Computed values

Compound; Space group; experiment; Theory; Result
BeAlP₂; I4̄2d; -; DFT (r2SCAN); "theoretical density 2.29 g/cc; energy relative to the most stable decomposition products 241 meV per atom; cohesion energy 3.85 eV per atom; density of states at the Fermi level 0.43 per eV per atom"
Ca₅V₂N₆; C2/m; -; r²SCAN+rVV10; "theoretical density 3.38 g/cc; energy relative to the most stable decomposition products 39 meV per atom; cohesion energy 5.17 eV per atom"
Ra₃As₂S₈; R3̄c; -; r²SCAN+rVV10; "theoretical density 4.30 g/cc; energy relative to the most stable decomposition products 39 meV per atom; cohesion energy 4.01 eV per atom"
CsU₂Bi₂; Cmcm; -; DFT-PBE; "theoretical density 8.81 g/cc; energy relative to the most stable decomposition products 197 meV per atom; cohesion energy 3.64 eV per atom"
Cs₃Bi; Fm3̄m; density = 4.92 g/cm³ (β); r²SCAN+rVV10; "theoretical density 5.15 g/cc; energy relative to the most stable decomposition products -108 meV per atom; cohesion energy 1.76 eV per atom"
La₂Ti₂O₇; Cmc2₁; La2Ti2O7 (P21): density = 5.6 g/cm³; DFT (r2SCAN); "theoretical density 5.78 g/cc; energy relative to the most stable decomposition products 6 meV per atom; cohesion energy 7.01 eV per atom"
Rh₂Ge₃S₃; R3̄; RhGe1.5S1.5 (alloy, skutterudite-type): density = 6.09 g/cm³ (298 K, X-ray diffraction); DFT (r2SCAN); "theoretical density 5.96 g/cc; energy relative to the most stable decomposition products 105 meV per atom; cohesion energy 4.43 eV per atom; density of states at the Fermi level 0.03 per eV per atom"
TiHg; P4/nmm; -; DFT (r2SCAN); "theoretical density 10.86 g/cc; cohesion energy 2.61 eV per atom; density of states at the Fermi level 0.71 per eV per atom"